{"compound": "KAlH4P4O14", "space_group": "P-1", "system": "holes", "method": "HSE06 + spin-orbit coupling", "highest power factor over relaxation time (300 K) [×10¹⁰ W/(m K² s)]": 15, "highest power factor over relaxation time (600 K) [×10¹⁰ W/(m K² s)]": 15, "highest power factor over relaxation time (900 K) [×10¹⁰ W/(m K² s)]": 14}